First-principles data

r2SCAN+rVV10 run on freestanding (001)-oriented ZrO2 thin film 6 cation layers thick, cut from the ferroelectric orthorhombic Pca2_1 phase, polar c axis, 1×2 supercell, 2 OH⁻ adsorbed on the positive surface and as many H⁺ on the negative, 2 Dy substituting for Zr and 1 O vacancy, all per 53 Å² cell, dopants in the central layers (remark: not checked against measurements; the doped film is only metastable; includes a rearrangement of a face) finished: doping energy per Dy atom, bixbyite Dy2O3 source and m-ZrO2 sink = -0.078 eV per Dy
r2SCAN on r2SCAN+rVV10 geometries run on t-Hf0.5Zr0.5O2 (101) slab in vacuum (P42/nmc, 6 cation layers), indices on a 3.6×3.6×5.2 Å cell, alternating Hf and Zr planes, no adsorbates, 2 Dy substituting Hf plus 1 O vacancy per 45 Å² supercell, dopants in the mid-film layers (remark: not checked against measurements; the doped film is only metastable; includes a rearrangement of a face) finished: doping energy per Dy atom, bixbyite Dy2O3 source and m-HfO2 sink = -0.229 eV per Dy, abs. change in face-to-face E_vac offset (doped vs. undoped) = 0.46 eV